Within PBEsol ΔSCF on r²SCAN geometries, an O atom (bonded to 4 Zr at 2.16 to 2.46 Å; 2.8 Å from the defect's centre; 4.4 Å into the monoclinic ZrO2(010) from the electrode's outer plane) at Cl on O's site (2.1 Å into the monoclinic ZrO2(010) from the electrode's outer plane) in a stack of monoclinic ZrO2(010) between TiN(001) electrodes with 5.5 more O per nm² (remark: atoms' shifts narrowly missed their lab check; one small model of the interface; the shift's zero is unsure by a few tenths of an eV) is found to have a core-level O 1s binding-energy shift (relative to the mean line 3 to 5.5 Å from the metal in the monoclinic ZrO2(010) without the defect) of 0.04 eV, an initial-state part of the O 1s shift (relative to the mean line 3 to 5.5 Å from the metal in the monoclinic ZrO2(010) without the defect) of 0.09 eV and a final-state (screening) part of the O 1s shift (relative to the mean line 3 to 5.5 Å from the metal in the monoclinic ZrO2(010) without the defect) of -0.05 eV. Within r²SCAN ΔSCF, an O atom (neighbours Ga at 1.85 Å (which has 4 O), In at 2.09 Å (5 O), In at 2.23 Å (5 O); 2.83 Å from the defect) at an O vacancy (charge +2; the missing O was bonded to 3 In and 1 Ga; nearest metals In at 2.2 Å, Ga at 2.2 Å, In at 2.4 Å, In at 2.9 Å and Zn at 3.5 Å) in am-InGaZnO4 (remark: not checked against measurements; a learned potential made the glass; without the cell's charged background, about 0.2 eV higher per unit of positive charge) is found to have a core-level O 1s binding-energy shift (relative to its element's mean in the defect-free film) of 0.37 eV. Within HSE06 ΔSCF on r²SCAN+rVV10 geometries, an O atom (in CO; bonded to C; accepting an H bond from N) of reacted CO (turned into CH2NO (with NH2 from the slab, on Si)) on NH2- and H-passivated Si(100)-2×1 (one of each per dimer, NH2 lining one side of the row and H the other) (coverage 0.85 per nm²) (remark: not checked against measurements; other products may be lower; less sure, as electrons probably drifted into a level that the hole pulls down) is found to have a core-level O 1s binding-energy shift (relative to O bonded to C in gaseous CO) of -7.68 eV. An O atom (neighbours In at 2.14 Å (which has 5 O), In at 2.18 Å (6 O), In at 2.29 Å (4 O), In at 2.34 Å (6 O); 2.76 Å from the defect) at an O vacancy (charge 0; the missing O was bonded to 3 In; nearest metals In at 1.7 Å, In at 2.0 Å, In at 2.1 Å, In at 3.7 Å and In at 3.7 Å) in non-crystalline In-Ga oxide of metal composition In:Ga = 3:1 was studied in LAK ΔSCF on r²SCAN geometries (remark: not checked against measurements; a learned potential made the glass; the structure isn't a minimum in HSE06; it may ionize in a larger cell), where its core-level O 1s binding-energy shift (relative to its element's mean in the defect-free film) equals -0.07 eV. Within HSE06 ΔSCF, an O atom (bonded to 1 Al at 1.77 Å and 2 Hf at 2.03 to 2.17 Å; 0.2 Å into the amorphous Al2O3 from the interface) in a stack of amorphous HfO2 on amorphous Al2O3 (remark: atoms' shifts narrowly missed their lab check; one small model of the interface; the band offset between the layers probably has the wrong sign) is found to have a core-level O 1s binding-energy shift (relative to the mean line inside the amorphous HfO2) of 0.13 eV. The H-H pair (H_i–H_i) in zircon-type HfSiO4 (charge 0, atom: O with 1 Si at 1.63 Å and 2 Hf at 2.14 to 2.24 Å, 2.2 Å from the defect) was studied in HSE06 ΔSCF on r²SCAN geometries (remark: such values missed their lab check), where its core-level O 1s binding-energy shift (relative to the perfect crystal) equals 0.15 eV. An O atom (bonded to N, and to Ti of the surface) of intact adsorbed N2O on bare TiN(100) surface (coverage 0.86 per nm²) was studied in r²SCAN ΔSCF on r²SCAN+rVV10 geometries (remark: not checked against measurements; at best metastable, as a reacted form is lower), where its core-level O 1s binding-energy shift (relative to O bonded to N in gaseous N2O, after adding the adsorbate-free surface's work function) equals -7.59 eV, its initial-state part of the O 1s shift (relative to O bonded to N in gaseous N2O, after adding the adsorbate-free surface's work function) equals -3.24 eV and its final-state (screening) part of the O 1s shift (relative to O bonded to N in gaseous N2O, after adding the adsorbate-free surface's work function) equals -4.35 eV. Within PBEsol ΔSCF on r²SCAN+rVV10 geometries, an O atom (in C6H5CoO; bonded to C, and to Ru of the surface) of reacted CoCp(CO)2 (split into C6H5CoO (on Ru) and CO (on Ru)) on clean Ru(0001) (coverage 0.99 per nm²) (remark: not checked against measurements; other products may be lower) is found to have a core-level O 1s binding-energy shift (relative to O bonded to C in gaseous CoCp(CO)2, after adding the adsorbate-free surface's work function) of -2.89 eV.